Calculated properties

formula & symmetry & method & calculated density [g cm⁻³] & ΔE vs. competing phases [meV atom⁻¹] & cohesion energy [eV per atom] \\
\hline
RbSr2InBr6 & P21/m & r2SCAN+rVV10 & 4.02 & 41 & 3.61 \\